DFT results

With r2SCAN, we obtain for vacancy-ordered double perovskite Cs2SnCl6 (space group Fm-3m) (+2.4% biaxial strain in the (001) plane) an energy relative to the unstrained cell of 1.929 meV/atom and a mean in-plane stress, positive in tension of 0.381 GPa. Calculations on tetragonal ZrHfBa$_2$O$_6$ (space group P4/mmm) (-2.4% biaxial strain in (110), no Poisson relaxation) with PET-MAD-S 1.6 (machine-learned potential) yield an energy relative to the unstrained cell of 21.52 meV/atom and a mean in-plane stress, positive in tension of -10.37 GPa. With PET-OMAD-S+D3(BJ) (machine-learned potential), we obtain for rhombohedral Li$_7$SbO$_6$ (space group R3) (shear strain of +2.4% between the [1$\bar{1}$00] and [11$\bar{2}$0] directions) an energy relative to the unstrained cell of 0.906 meV/atom and a shear stress of 1.310 GPa. Calculations on monoclinic Te$_2$GeO$_6$ (space group P2$_1$/c) (under uniaxial strain of +2% in the [001] direction) with PBEsol yield an energy relative to the unstrained cell of 0.516 meV/atom and a uniaxial stress, positive in tension of 0.682 GPa. Calculations on CsH2PO4 (space group P21/m) (-0.75% biaxial strain in the (001) plane) with PET-MAD-S 1.6 (machine-learned potential) yield an energy relative to the unstrained cell of 0.327 meV/atom and a mean in-plane stress, positive in tension of -0.491 GPa. With r2SCAN, we obtain for defect chalcopyrite cadmium thioaluminate (space group I$\bar{4}$) (+2.4% isotropic strain within the (110) plane) an energy relative to the unstrained cell of 6.745 meV/atom and a mean in-plane stress, positive in tension of 2.058 GPa. Calculations on orthorhombic InAgAsCl (space group I2$_1$2$_1$2$_1$) (+2% biaxial strain in (001), no Poisson relaxation) with optB88-vdW yield an energy relative to the unstrained cell of 4.633 meV/atom and a mean in-plane stress, positive in tension of 1.236 GPa. With Stillinger-Weber (force field), we obtain for trigonal HgCd$_5$S$_3$Te$_3$ (space group P3m1) (+2% isotropic strain within the (11$\bar{2}$0) plane) an energy relative to the unstrained cell of 6.320 meV/atom and a mean in-plane stress, positive in tension of 1.728 GPa. With PET-OMat-S (machine-learned potential), we obtain for V5B2Si (space group I4/mcm) (+1% biaxial strain in the (001) plane) an energy relative to the unstrained cell of 3.345 meV/atom and a mean in-plane stress, positive in tension of 4.704 GPa. Calculations on gamma-germanium nitride (under uniaxial strain of -1% in the [110] direction) with PET-OMAD-S (machine-learned potential) yield an energy relative to the unstrained cell of 1.287 meV/atom and a uniaxial stress, positive in tension of -4.161 GPa. Calculations on rhombohedral ordered In$_{0.5}$Al$_{0.5}$N (space group R3m) (under uniaxial strain of +0.8% in the [0001] direction) with revTPSS yield an energy relative to the unstrained cell of 0.667 meV/atom and a uniaxial stress, positive in tension of 2.404 GPa. With PET-OMAD-S (machine-learned potential), we obtain for ReO3-type tungsten trioxide (+1.6% isotropic strain within the (111) plane) an energy relative to the unstrained cell of 6.247 meV/atom and a mean in-plane stress, positive in tension of 4.530 GPa. Calculations on orthorhombic GeSi$_2$O$_6$ (space group C222) (under uniaxial strain of -0.8% in the [001] direction) with PBE yield an energy relative to the unstrained cell of 0.246 meV/atom and a uniaxial stress, positive in tension of -0.619 GPa. Calculations on orthorhombic ZrGe$_2$SiO$_8$ (space group Cmmm) (-1.6% isotropic strain within the (001) plane) with PBEsol yield an energy relative to the unstrained cell of 6.610 meV/atom and a mean in-plane stress, positive in tension of -6.502 GPa. Calculations on tetragonal NiFeSr$_2$O$_6$ (space group P4/mmm) (shear strain of +2.25% between the [001] and [100] directions) with MACE-MPA-0 (machine-learned potential) yield an energy relative to the unstrained cell of 1.487 meV/atom and a shear stress of 1.765 GPa. With PBE, we obtain for W2TeO9 (space group Cmmm) (+4.5% shear strain between [100] and [001]) an energy relative to the unstrained cell of 5.796 meV/atom and a shear stress of 2.717 GPa.